| crystal | symmetry | case | functional | remark | result |
|---|---|---|---|---|---|
| the aqueous cleavage of the Si-N bond of Si(OH)2F-NHSiH3 (a cluster model of silicon nitride) by H3PO4 with H3O⁺ | - | 3 further explicit waters, etchant at 1 mol/L, its parts already together, associative path | r2SCAN-D4/SMD//B3LYP-D4 | this method missed its lab check; ωB97M-V's Si-N barriers are far below those from measured etch rates | Gibbs free energy barrier at 25 °C (largest rise from the reactants or any preceding minimum) 29.0 kJ/mol; per-bond log10 TST rate (rate in s⁻¹) for 1 M preassociated etchant at T = 25 °C 7.7 |
| Ni | Fm-3m, No. 225 | substitutional vanadium atom paired with a single vacancy, lowest-energy state along the hop path | RPBE | this method missed its lab check | relaxation volume -2.9 Å³ |
| AbC BcA-stacked PtSSe/SnS<sub>2</sub> heterobilayer with PtSSe on top, ordered Se-Pt-S from the bottom | - | atomic planes listed from the bottom, A/B/C for anions, layers strained to share one in-plane unit cell | DFT (LDA) | not checked against measurements | ΔE<sub>stack</sub> vs. AbC AbC -5.86 meV per unit cell; interlayer spacing d (between the facing atomic planes) 2.799 Å; potential step (top vacuum minus bottom vacuum) -623.3 mV; interlayer shear mode (SM) frequency for rigid layers 21.2 cm⁻¹; ω<sub>LBM</sub> (rigid layers) 34.6 cm⁻¹ |
| clean a-Al<sub>2</sub>O<sub>3</sub> slab | - | Si atom (in C4H12NSi; bonded to N and 2 C, and to O of the surface) of reacted SiMe3(NMe2) (split into C4H12NSi (on Al and O) and CH3 (on Al)), θ = 0.90 nm⁻² | r2SCAN ΔSCF on r2SCAN+rVV10 geometries | not checked against measurements; one small patch, and a learned potential made the glass; other products may be lower | Si 2p3/2 BE shift relative to gas-phase TMSDMA (Si bonded to N and 3 C) 1.53 eV; ΔBE_i(Si 2p3/2) vs. gas-phase SiMe3(NMe2), Si bonded to N and 3 C 2.21 eV; CLS_FS of Si 2p3/2 with respect to Si bonded to N and 3 C in gaseous SiMe3(NMe2) -0.68 eV |
| clean Cu(100) | - | ordered monolayer of the amine C6H7N (R-NH2 → RNH2*, R = phenyl) | optB88-vdW on rev-vdW-DF2 geometries | not checked against measurements; a small difference, which magnifies errors; at one density or more, not every molecule is bonded to the surface | reaction energy per additional molecule as coverage goes from 3.94 to 4.51 nm⁻² (negative if favourable) -1.1 eV; reaction energy per additional molecule as coverage goes from 4.51 to 5.26 nm⁻² (negative if favourable) -0.3 eV |
| 5-atom Re cluster on β-Si<sub>3</sub>N<sub>4</sub>(10-10) with 4.5 NH<sub>2</sub> and 4.5 NH per nm² | - | most stable isomer not lying flat on the surface | r2SCAN+rVV10 | may include a change of the surface itself | minimum intra-cluster Re-Re bond length 2.27 Å; shortest adsorbate–N(surface) distance 2.22 Å; net Bader charge of the cluster -0.04 e; net spin magnetization of the cluster by Hirshfeld partitioning 1.1 μB; E<sub>adh</sub> (vs. isolated cluster at its as-adsorbed geometry, positive if bound) 5.55 eV |
| Si–N bond cleavage by F⁻ in the silicon nitride cluster model Si(NH<sub>2</sub>)<sub>3</sub>-NH<sub>2</sub> in aqueous solution | - | no further explicit waters, etchant at 1 mol/L, associative path | PBE0-D3(BJ)/SMD//B3LYP-D4 | this method missed its lab check; with so few waters the barrier may be far off; ωB97M-V's Si-N barriers are far below those from measured etch rates | Gibbs free energy barrier at 25 °C (largest rise from the reactants or any preceding minimum) 109.2 kJ/mol; base-10 logarithm of the per-bond Eyring rate in s⁻¹ at 25 °C and an etchant concentration of 1 mol L⁻¹ -6.3 |
| CH<sub>3</sub>CCHNCH<sub>3</sub> on Al/Cu-terminated θ-CuAl<sub>2</sub>(101) | - | - | rev-vdW-DF2 | this method missed its lab check; the surface itself rearranges | formation energy relative to CH<sub>4</sub>(g), NH<sub>3</sub>(g) and H<sub>2</sub>(g) 3.50 eV |
| isolated Fe adatom on H-terminated 4H-SiC(0001) (one H per topmost Si) | - | surface reaction allowed | r2SCAN+rVV10 | this method missed its lab check; it reacts with the surface, and a lower structure may well be missing | atomic binding energy to the surface, referenced to the atom in vacuum (positive if bound) 1.83 eV |
| rearranged form of bare monoclinic HfO2(001), then modified (added HCl: 0.9 per nm²) | - | recoil ejection of HfCl from the surface, E<sub>kick</sub> = 18.75 eV away from the surface along its normal, on HfCl as a whole incl. bridging ligands, single run, 5 Hf-O and 1 Cl-Hf anchoring bonds, Hf 1.97 Å below the topmost atom, 1.06 nm² cell, 0 K, fragment tracked as kicked atoms with attached ligands, dissociated ones removed | r2SCAN molecular dynamics | - | retarding force on the leaving fragment at 13.3 fs 4.80 eV/Å; retarding force on the leaving fragment at 26.8 fs 4.42 eV/Å; retarding force on the leaving fragment at 40.3 fs 3.52 eV/Å; retarding force on the leaving fragment at 55.3 fs 2.67 eV/Å; retarding force on the leaving fragment at 71.8 fs 5.29 eV/Å; retarding force on the leaving fragment at 91.3 fs 4.27 eV/Å |
| Al<sub>3</sub>Ni<sub>5</sub> | Cmmm, No. 65 | N_Al-derived rearranged defect, initial position: Al(4j), a < b setting | DFT-r2SCAN | not checked against measurements; a host atom left its site as it relaxed | formation energy relative to the most stable N site in the extreme Ni-rich limit, where a native defect has zero formation energy 0.84 eV; formation energy relative to the most stable N site in the extreme Al-rich limit, where a native defect has zero formation energy 1.40 eV; ΔE<sub>f</sub> relative to the most stable N site (midpoint chemical potentials) 1.12 eV |
| N dangling bond backed by three Ga, with the N replaced by Se, near the SiO<sub>2</sub>/polar GaN interfaces | - | interface 2 (SiO<sub>2</sub> on N-polar GaN(000-1)), 1.0 Å into the GaN | HISS | one site in one model; includes a wider rearrangement of the stack; its depth differs with its charge; the same calculation in HSE06 missed its lab check | (+2/0) charge transition level above the VBM of GaN 0.58 eV |
| Al(CH<sub>3</sub>)<sub>2</sub> adsorbate on Ni<sub>2</sub>Al<sub>3</sub>(10-11), Al-terminated | - | - | r2SCAN+rVV10//rev-vdW-DF2 | the same calculation in rev-vdW-DF2 missed its lab check | formation energy relative to Al(s), CH<sub>4</sub>(g) and H<sub>2</sub>(g) 0.41 eV |
| OsSi | Pm-3m, No. 221 | freestanding 1.78 nm (111) film, conduction along [1-21] at 300 K, 21 layers of atoms, each face ending in silicon | PBEsol + non-self-consistent spin-orbit coupling on rescaled r2SCAN geometries | not checked against measurements | ballistic Landauer conductance per unit width at μ − E<sub>F</sub> = -0.2 eV 11.4 G₀/nm; ballistic Landauer conductance per unit width at μ − E<sub>F</sub> = -0.1 eV 10.4 G₀/nm; ballistic Landauer conductance per unit width at μ − E<sub>F</sub> = +0.1 eV 6.93 G₀/nm; ballistic Landauer conductance per unit width at μ − E<sub>F</sub> = +0.2 eV 7.18 G₀/nm |
| amorphous Ga-Zn oxide (Ga:Zn = 1:5) | - | Zn atom (bonded to 4 O; 3.96 Å from the defect) at an O vacancy holding one H (charge -1; as H on metal; the missing O was bonded to 2 Ga and 1 Zn; nearest metals Ga at 1.4 Å, Ga at 1.6 Å, Zn at 1.7 Å, Zn at 3.2 Å and Zn at 3.3 Å) | LAK on r2SCAN geometries | such values missed their lab check; a learned potential made the glass; it may ionize in a larger cell; metals trap two of the electrons, and in HSE06 such forms are almost never as stable as charge +1; the sign means little, as η is near 1 | C_Q (e²qQ/h) of ⁶⁷Zn -22.6 MHz |
| gaseous MoCl4(OtBu) | - | name: (tert-butoxo)tetrachloromolybdenum | G0W0@ωB97X-D3(BJ)//ωB97X-D3(BJ) | not checked against measurements | BE of occupied level 25 (levels counted from the highest, degeneracies grouped) 26.3 eV; BE of occupied level 26 (levels counted from the highest, degeneracies grouped) 31.9 eV |